| Formula | Symmetry | Case | Theory | Remark | Result |
|---|---|---|---|---|---|
| gaseous Zr(MeCp)2Me(OMe) | - | name: methoxo(methyl)bis(methylcyclopentadienyl)zirconium | ωB97M-V//ωB97X-D3(BJ) | - | change in the cation's energy on relaxing from the neutral's geometry -0.47 eV |
| electron-impact ion-pair formation from gas-phase AuCl(PH3) giving Au(PH3)⁺ and Cl⁻ | - | - | B2GP-PLYP-D3(BJ)//ωB97X-D3(BJ) | not checked against measurements | thermochemical threshold energy at 0 K 7.45 eV |
| a-InGaZnO (In:Ga:Zn = 4:2:3) | - | O atom (bonded to 2 In and 2 Ga at 1.94 to 2.22 Å), defect-free, quenched sample 1 | LAK on r2SCAN geometries | such values missed their lab check; a learned potential made the glass | quadrupole coupling C_Q of ¹⁷O 2.70 MHz |
| gaseous 2,4-dimethyl-1,3-pentadiene (Hdmpd) | - | C atom (bonded to 2 H and C), isolated molecule | r2SCAN ΔSCF on r2SCAN+rVV10 geometries | - | core-level C 1s binding energy (from the vacuum level, calibrated to one measured line) 289.38 eV; core-level C 1s binding-energy shift (relative to C bonded to 4 H in gaseous CH4) -1.46 eV; initial-state part of the C 1s shift (relative to C bonded to 4 H in gaseous CH4) 0.09 eV; final-state (screening) part of the C 1s shift (relative to C bonded to 4 H in gaseous CH4) -1.55 eV |
| monoclinic hafnia | #14 | substitutional La impurity at the Hf site, charge +1, spin 1, about C1 symmetry, nucleus: O with 2 Hf at 2.04 to 2.22 Å, 1 O at 2.29 Å and 1 La at 2.34 Å, with the most spin, mean of 2 alike | r2SCAN on HSE06 geometries | a lower, rearranged state exists | quadrupole coupling eQVzz/h of ¹⁷O -7.61 MHz; net spin on the atom (in its Voronoi cell) 0.463 electrons |
| clean Cu(110) | - | reaction BuSH → SH* + C4H9* (BuSH = butanethiol), 1.08 nm² cell, gas at 10 Pa | transition-state theory on r2SCAN+rVV10 | this method missed its lab check on sticking probabilities; the product can fall back, so it assumes a further step that takes 1 s; with estimated vibrations | log10 of the net rate per site in s⁻¹, ignoring competing reactions (150 °C) 0.7; log10 of the net rate per site in s⁻¹, ignoring competing reactions (250 °C) 2.5; log10 of the net rate per site in s⁻¹, ignoring competing reactions (350 °C) 2.2; log10 of the net rate per site in s⁻¹, ignoring competing reactions (450 °C) 1.0 |
| Sn–O bond-breaking step in the wet etching of SnO2 (modeled by the Sn(OH)3-OSn(OH)3 cluster) by aqueous HO2⁻ with retention of the etchant's O–O bond | - | 3 further explicit waters, etchant at 1 mol/L, a path on which the metal first binds the new group | ωB97M-V/SMD//B3LYP-D4 | this method missed its lab check; the change with temperature is unreliable; the metal has fewer neighbors than in many solids, so may react far more easily than its film; the metal may hold too few waters; ωB97M-V's barriers on metals are below measured ones; forms with a further bridge, which can be much lower, were left out | Gibbs energy barrier at 80 °C (largest rise from the reactants or any minimum reached first) 38.1 kJ/mol; log10 of the Eyring rate per bond in s⁻¹ (80 °C, 1 mol/L of etchant) 7.2 |
| AlN(10-10) slab with a single H adsorbed on every top-layer N and a single NH2 on every top-layer Al | - | band of the wag of CH2 bonded to C and N (2 modes per cell) at the reacting site after the step N-H* + Hf(NEtMe)4 → N-Hf(NEtMe)3* + HNEtMe, 0.9 nm² cell | r2SCAN+rVV10 | noisy force constants; the product may have lower forms | harmonic wavenumber (intensity-weighted mean) 1359 cm-1 |
| methylated silica glass (SiCOH) with equal numbers of methyl groups and Si atoms (simulation cell Si22C22O33H66) | - | reaction Si-CH3 + H2 → Si-H + CH4 of one molecule with one Si-CH3 bond, at one 1.84 Å bond picked as typical, with the attacked Si bonded to 3 O and 1 C, and the leaving C to 3 H and 1 Si at angles of 110°, 111° and 113° to the bond | transition-state theory on r2SCAN+rVV10 | not checked against measurements; the glass is a bond-switching model; other bonds change too; no tunnelling or back reaction | log10 of the prefactor in s⁻¹ (including the zero-point term, 25 °C) 11.2; log10 of the rate constant in s⁻¹ (once the molecule is beside the bond, 400 °C) -11.7; log10 of the rate per bond in s⁻¹ (in equilibrium with the gas at 1 bar, 400 °C) -16.8; log10 of the prefactor in s⁻¹ (including the zero-point term, 400 °C) 11.2; log10 of the rate constant in s⁻¹ (once the molecule is beside the bond, 900 °C) -2.1; log10 of the rate per bond in s⁻¹ (in equilibrium with the gas at 1 bar, 900 °C) -6.8 |
| bare Ru(0001) | - | Cl atom (in Cl3W; bonded to W, and to Ru of the surface) of the adsorbed product of the step WCl4* → WCl3* + Cl* (earlier: WCl5 dissociates at its bond to Cl), coverage 0.99 per nm² | r2SCAN+rVV10 | the product may have lower forms | bond length Cl-W 2.34 Å; bond length Cl-Ru (to the surface) 2.49 Å; height above the adsorbate-free surface's top heavy atom 2.6 Å |
| noncrystalline SiO2 surface with 4.1 OH per 100 Å² | - | etch step (*O)SiF3 + H2S(g) → *OH + SiF3(SH)(g) (H2S breaking the last Si-O back bond; once the site has reacted with 2 HF), at the Si that starts bonded to F at 1.56, F at 1.57, F at 1.57 and O at 1.60 Å, whose 1.60 Å bond breaks, 1.45 nm² cell | r2SCAN+rVV10 | not checked against measurements; one patch of a glass that a learned potential made; one site of one small amorphous model; the surface is metastable, as it has a lower form | adsorption energy before reaction (negative if bound) -0.42 eV; reaction energy (from the separated reactants to the separated products) 0.94 eV; reaction energy (from the separated reactants to the separated products, at the best site found) 0.73 eV; reaction energy (from the separated reactants to the adsorbed products, before desorption) 0.39 eV |
| zinc-blende boron nitride | - | substitutional Ti impurity at the B site | DD-RSH-CAM | this method missed its lab check on levels | emission width at 300 K (hole capture at charge 0) 0.63 eV |
| Mo(110)-(2×1)-O (θ = 1/2, 3-fold hollow sites) | - | Ru atom (in C6H8Ru; bonded to 4 C, and to O and 3 Mo of the surface) of reacted (benzene)(1,3-cyclohexadiene)ruthenium (split into C6H8Ru (on Mo and O) and C6H6 (with no bond to the surface)), coverage 0.89 per nm² | r2SCAN on r2SCAN+rVV10 geometries | other products may be lower | Bader charge of Ru (ground state) 0.22 e; Bader charge of Ru (with the core hole, counting its charge) -0.06 e; adsorbate's gain of Bader electrons with the core hole (which overstates the charge transfer) 1.06 |
| aqueous cleavage of the Si-Si bond of Si(OH)3-SiH2BH3⁻ (a cluster model of boron-doped silicon) by F⁻ | - | 3 further explicit waters, etchant at 1 mol/L, associative path | ωB97M-V/C-PCM//B3LYP-D4 | this method missed its lab check; the change with temperature is unreliable; continuum solvation is poor at so high a charge | log10 of the Eyring rate per bond in s⁻¹ (80 °C, 1 mol/L of etchant) -4.8 |
| Si dangling bond (backed by three O) with added S near the interface of SiO2 on Si(001) | - | 3.1 Å into the amorphous SiO2 from interface 1 | r²SCAN | one site in one model; the site was built around H, so may be tight; a lower structure may be missing; not checked against measurements | binding energy (positive if bound) relative to a free S atom (charge -1 before and after) 5.55 eV; binding energy (positive if bound) relative to a free S atom (Fermi level at the VBM of Si) 4.25 eV; binding energy (positive if bound) relative to a free S atom (Fermi level at mid-gap of Si) 4.63 eV; binding energy (positive if bound) relative to a free S atom (Fermi level at the CBM of Si) 5.01 eV |
| unsupported (011) nanosheet comprising 8 cationic layers of orthorhombic Pca21-Hf0.5Zr0.5O2 | - | polar axis c, Hf and Zr in alternate planes, with 1 × (F⁻ added on the positive face and O replaced by F on the negative face) per 37 Å² cell | one-shot HSE06 on r2SCAN+rVV10 orbitals and geometries | not checked against measurements; the k-mesh can miss a band edge | electron affinity (from the bulk band edge, polarization's positive face) 3.58 eV; electron affinity (from the bulk band edge, polarization's negative face) 1.55 eV |
| oxygen interstitial (O_i) in amorphous In-Zn oxide with In:Zn = 1:1 | - | charge 0, as a peroxide ion, with O bonded to Zn at 2.16 Å, In at 2.18 Å, In at 2.30 Å, and O bonded to Zn at 2.16 Å, In at 2.16 Å, In at 2.39 Å | r²SCAN | a learned potential made the glass | O-O bond length 1.467 Å; highest harmonic wavenumber of the defect's atoms, with the host held 903 cm-1; mean Bader charge of that O -0.71 e |
| indium nitride (InN) | - | substitutional Ni impurity at the In site | HSE | - | distance from the Ni atom to its nearest neighbour, N (charge +3) 1.74 Å; displacement of the Ni atom from the lattice site (charge +3) 0.56 Å; distance from the Ni atom to its nearest neighbour, N (charge 0) 1.97 Å; displacement of the Ni atom from the lattice site (charge 0) 0.01 Å |
| the gas-phase reaction Mg(OMe)2 + NH3 → Mg(NH2)(OMe) + MeOH | - | - | transition-state theory on CCSD(T)//PBE0-D3(BJ) | not checked against measurements; the saddle lies below the separated products; the reactants first form a complex; the barrier from the reactants' complex may be much higher | log10 of the rate per molecule in s⁻¹ under 100 Pa of the co-reactant (200 °C) 1.3; log10 of the rate per molecule in s⁻¹ under 100 Pa of the co-reactant (300 °C) 2.5; log10 of the rate per molecule in s⁻¹ under 100 Pa of the co-reactant (400 °C) 3.3 |
| gallium arsenide (GaAs) | - | Ga vacancy adjacent to H at an interstitial site, charge 0, spin 1, about Cs symmetry, nucleus: Ga with 4 As at 2.44 to 2.47 Å, 2.44 Å from the atom with the most spin, mean of 2 alike | HSE | the ground state is unsure | net spin on the atom (in its Voronoi cell) 0.010 electrons; net s spin on the atom (in its PAW sphere) -0.004 electrons; net p spin on the atom (in its PAW sphere) 0.002 electrons; net d spin on the atom (in its PAW sphere) 0.007 electrons |
| trigonal tellurium | #152 | Si at an interstitial site, with the pure elements as reservoirs | HSE | an unsure finite-size correction; a lower state may be missing; not checked against measurements | formation energy with Fermi level in mid gap 2.01 eV; most stable charge with Fermi level in mid gap 0.00 e; formation energy with Fermi level at valence band top (charge +2) 1.65 eV; formation energy with Fermi level at valence band top (charge +1) 1.79 eV; formation energy with Fermi level at valence band top (charge 0) 2.01 eV; formation energy with Fermi level at valence band top (charge -2) 3.36 eV |
| Cu on Hf's site in free-standing monolayer 1T-HfS2 | - | - | rev-vdW-DF2 | a further charge may be stable | most stable charge with Fermi level in mid gap -1 e |
| the reaction Al(CH3CH(CH2)CH3)3(g) + RuO4(g) → RuAl(s) + 3/2 CH3CH(CH3)CH3(g) + 3/2 CH3C(CH2)CH3(g) + 2 O2(g) | - | - | ωB97M(2) with measured sublimation enthalpies and rev-vdW-DF2's formation energy of the solid | the same calculation in ωB97M-V missed its lab check | reaction enthalpy at 298 K 1.40 eV |
| SiO2 on Si0.75Ge0.25(110) strained to Si | - | Si atom (bonded to 3 Si at 2.33 to 2.37 Å; 2.3 Å from the defect's centre; 2.6 Å into the Si0.75Ge0.25 from the interface) at a Si vacancy (charge -2; 4.5 Å into the Si0.75Ge0.25 from the interface) in a stack | HSE06 ΔSCF | atoms' shifts narrowly missed their lab check; one small model of the interface; the frozen core made Si's shifts 12% too large in test molecules | core-level Si 2p binding-energy shift (relative to the mean line inside the Si0.75Ge0.25 without the defect) -1.52 eV |
| oxygen interstitial (O_i) in amorphous In-Ga oxide with In:Ga = 1:1 | - | at a site where it rests at charge 0 as a peroxide ion, with O bonded to In at 2.24 Å, In at 2.39 Å, In at 2.63 Å, and O bonded to In at 2.13 Å, In at 2.17 Å, Ga at 2.34 Å | DD-PBE0 | a learned potential made the glass; not checked against measurements, and a related check on crystals missed; a single hole may be bound too weakly; one site in one model; a lower form of another sort isn't counted | transition level below conduction band (0/-1) 1.00 eV; transition level below conduction band (-1/-2) 1.99 eV; transition level above valence band (0/-1) 2.50 eV; transition level above valence band (-1/-2) 1.51 eV |
| scission of SiF2I2* into SiFI2* and F* on the (011) face of IrSi terminated by Si (axes b < a < c) | - | - | RPBE//rev-vdW-DF2 | not checked against measurements | reaction energy (each species adsorbed separately) -1.63 eV |
| a-InGaZnO (In:Ga:Zn = 1:4:1) | - | Ga atom (bonded to 4 O at 1.81 to 1.89 Å) (the lower in coupling of 2 such), defect-free, quenched sample 2 | r2SCAN with semicore states | such values missed their lab check; a learned potential made the glass | quadrupole coupling C_Q of ⁷¹Ga -15.0 MHz |
| boron-doped bulk AlN in the graphite-like hexagonal phase (sheets held planar, 8.33% doping on a cation basis, dopants filling neighboring sheets one by one) | - | stress-free, Al44B4N48 cell | DFT-LDA | the same calculation in HSE06 missed its lab check | calculated band gap (counting any defect levels) 2.98 eV |
| aqueous half-reaction [RuO2(H2O)4]²⁺ + 2 H⁺ + 2 e⁻ ⇌ [RuO(H2O)5]²⁺ | - | - | PBE0-D3(BJ)/SMD//B3LYP-D4 with 12 explicit outer waters | the method's mean absolute error on like measurements is 0.19 V | standard reduction potential vs SHE 1.45 V |
| amorphous In2O3 | - | O atom (bonded to 4 In; 3.70 Å from the defect) at an O vacancy holding one H (charge +1; as H on metal; the missing O was bonded to 4 In; nearest metals In at 2.0 Å, In at 2.1 Å, In at 2.4 Å, In at 2.4 Å and In at 3.7 Å) | r²SCAN | not checked against measurements; a learned potential made the glass; without the cell's charged background, about 0.2 eV higher per unit of positive charge; with the core hole its sign may differ | initial-state O 1s binding-energy shift (relative to its element's mean in the defect-free film) 0.33 eV; initial-state O 1s binding-energy shift (relative to the same atom without the defect) 0.18 eV |
| gaseous Mg(SiH3)2 | - | name: bis(silyl)magnesium | ωB97X-D3(BJ) | - | Mg-Si distance (center to ligand) 2.560 Å; Si-Mg-Si angle 180 degrees |
| cleavage of adsorbed CNH2 into NH2* and C* at the CsCl-type RuSi(110) surface terminated by Ru and Si atoms | - | - | harmonic transition-state theory on RPBE//rev-vdW-DF2 | the surface itself rearranges | log10 of the forward rate constant in s⁻¹ (200 °C) -0.2; log10 of the forward rate constant in s⁻¹ (300 °C) 2.2; log10 of the forward rate constant in s⁻¹ (400 °C) 3.9 |